Q: What does r²SCAN give for Sr$_{2}$FeO$_{3}$S in P4/nmm?
A: The reflectivity at 450 nm is 25 %, the reflectivity at 550 nm is 23 %, the reflectivity at 633 nm is 30 % and the reflectivity at 650 nm is 29 %.